Simulation summary

At the MACE-MPA-0 (machine-learned potential) level, Zn3Pd2Zr (P4mm, tetragonal) shows a lowest Γ-point phonon frequency excluding acoustic modes (imaginary reported as negative) of 73.47 cm^-1. According to r2SCAN, SnIrTe (P2_1/c, monoclinic) (-3% equibiaxial strain in (001)) has a lowest Γ-point phonon frequency excluding acoustic modes (imaginary reported as negative) of 70.44 cm^-1. At the LDA level, FeSi2 (P4/mmm) (-2.4% biaxial strain in the (001) plane, other dimensions held) shows a lowest Γ-point phonon frequency excluding acoustic modes (imaginary reported as negative) of 245.6 cm^-1. According to PBEsol, In2Al3As3Bi2 (Imm2, orthorhombic) has a lowest Γ-point phonon frequency excluding acoustic modes (imaginary reported as negative) of 18.65 cm^-1, a κ_l,avg (300 K) of 3.731 W m⁻¹ K⁻¹ and a κ_l,avg (300 K, no isotope scattering) of 3.732 W m⁻¹ K⁻¹. According to HSE06+D3(BJ), Sc2GeS4 (R-3m, rhombohedral) has a lowest Γ-point phonon frequency excluding acoustic modes (imaginary reported as negative) of -50.60 cm^-1. According to PBEsol, TiNi2As2 (P-3m1) has a lowest Γ-point phonon frequency excluding acoustic modes (imaginary reported as negative) of 96.26 cm^-1, a basal-plane resistivity due to electron-phonon scattering at room temperature of 44.54 μΩ cm, a phonon resistivity ρ_ph parallel to c at room temperature of 40.23 μΩ cm, an electron-phonon coupling constant λ of 0.949 and an electronic MFP λ_e (T = 300 K) of 2.144 nm. According to HSE06, Ni4ZrTi2Sb4 (I-42m, tetragonal) (shear strain of +1.5% between the [100] and [001] directions) has a lowest Γ-point phonon frequency excluding acoustic modes (imaginary reported as negative) of 102.8 cm^-1. According to PBEsol+D3(BJ), CdI2-type SiS2 (P-3m1) (+0.5% uniaxial strain along [11-20]) has a lowest Γ-point phonon frequency excluding acoustic modes (imaginary reported as negative) of 250.7 cm^-1. According to r2SCAN, InScLa2O (P4/mmm, tetragonal) has a lowest Γ-point phonon frequency excluding acoustic modes (imaginary reported as negative) of 52.31 cm^-1. According to r2SCAN+D3(BJ), MgY2Te4 (R-3m) has a lowest Γ-point phonon frequency excluding acoustic modes (imaginary reported as negative) of 33.09 cm^-1. At the PBEsol level, NbPb2YO6 (C2/m, monoclinic) shows a lowest Γ-point phonon frequency excluding acoustic modes (imaginary reported as negative) of -50.27 cm^-1, an average high-frequency dielectric constant of 6.640 and an isotropically averaged refractive index n(λ → ∞) of 2.577. According to PBEsol, Al3Ag2Sc (P6/mmm, hexagonal) (at the lattice parameters of ScCu2Al3) has a lowest Γ-point phonon frequency excluding acoustic modes (imaginary reported as negative) of -97.55 cm^-1. At the r2SCAN level, CaB2C2 (I4/mcm) shows a lowest Γ-point phonon frequency excluding acoustic modes (imaginary reported as negative) of 210.4 cm^-1, a κ_l,avg (300 K) of 35.66 W m⁻¹ K⁻¹, a phonon thermal conductivity κ_ph in the plane normal to c at room temperature of 45.76 W m⁻¹ K⁻¹, a c-axis component of the lattice thermal conductivity tensor at room temperature of 15.47 W m⁻¹ K⁻¹ and a κ_l,avg (300 K, no isotope scattering) of 39.54 W m⁻¹ K⁻¹. According to r2SCAN, NiLaP (I4_1md, tetragonal) (at the lattice parameters of LaNiAs) has a lowest Γ-point phonon frequency excluding acoustic modes (imaginary reported as negative) of 81.46 cm^-1. At the PBEsol level, Ti2BN (Cmcm, orthorhombic) (shear strain of +1.5% between the [100] and [010] directions) shows a lowest Γ-point phonon frequency excluding acoustic modes (imaginary reported as negative) of 176.8 cm^-1. According to rVV10, ZrTiTe4 (P2/m) (-1.2% biaxial strain in the (100) plane) has a lowest Γ-point phonon frequency excluding acoustic modes (imaginary reported as negative) of 66.00 cm^-1. At the HSE06+D3(BJ) level, C6Br4O6Ru2 (C2/m, monoclinic) (at 0.5 gigapascals) shows a lowest Γ-point phonon frequency excluding acoustic modes (imaginary reported as negative) of 33.67 cm^-1. According to PBEsol, B3PAsSb (Cm, monoclinic) (+1.6% strain applied along the [100] axis) has a lowest Γ-point phonon frequency excluding acoustic modes (imaginary reported as negative) of 146.6 cm^-1, a κ_l,avg (300 K) of 141.3 W m⁻¹ K⁻¹ and a κ_l,avg (300 K, no isotope scattering) of 161.6 W m⁻¹ K⁻¹. At the rVV10 level, TiPb2F8 (C2/m, monoclinic) (at the lattice parameters of Sn2TiF8) shows a lowest Γ-point phonon frequency excluding acoustic modes (imaginary reported as negative) of 49.52 cm^-1. At the EAM (force field) level, TiPd (Pmma) (on the lattice of TiAg) shows a lowest Γ-point phonon frequency excluding acoustic modes (imaginary reported as negative) of 63.23 cm^-1. At the r2SCAN level, BaSiP2O8 (C2/m, monoclinic) (-1% strain applied along the [010] axis) shows a lowest Γ-point phonon frequency excluding acoustic modes (imaginary reported as negative) of 88.45 cm^-1, an average high-frequency dielectric constant of 2.720 and an isotropically averaged refractive index n(λ → ∞) of 1.649. At the r2SCAN level, ZrHf3Ba4O12 (P4/mmm, tetragonal) shows a lowest Γ-point phonon frequency excluding acoustic modes (imaginary reported as negative) of 56.98 cm^-1, an average high-frequency dielectric constant of 4.370, an isotropically averaged refractive index n(λ → ∞) of 2.090 and a birefringence (n_e − n_o) of 0.001. According to PBEsol, AgZrNb (I4mm, tetragonal) has a lowest Γ-point phonon frequency excluding acoustic modes (imaginary reported as negative) of 106.2 cm^-1. At the r2SCAN level, Ru3Zr2Hf (P4/mmm, tetragonal) (ε = -4.5% along [001], all other strain components zero) shows a lowest Γ-point phonon frequency excluding acoustic modes (imaginary reported as negative) of 83.11 cm^-1.